DFT results

At the HSE06 level, tetragonal Co4Rh (I4/m) (-1% biaxial strain in the (001) plane) shows a total magnetic moment per atom of 1.77 μB/atom.
According to HISS+SOC, trigonal Ga3AlN3As (P3m1) (+3.6% shear strain between [1-100] and [11-20]) has a density of states N(E) averaged over approximately EF ± 0.2 eV of 0.043 states/eV per atom and a shear stress component of 3.318 GPa.
According to DD-r2SCANH+SOC, InAl3PSb3 (R3m) (-1% uniaxial strain along [11-20]) has a theoretical energy gap of 0.91 eV.
According to PET-MAD-S 1.6 (machine-learned potential), monoclinic RuAsS (P21/c) (on the lattice of RuAsSe) has a lowest optical-branch frequency at the BZ center (negative for an imaginary mode) of 131.3 cm^-1.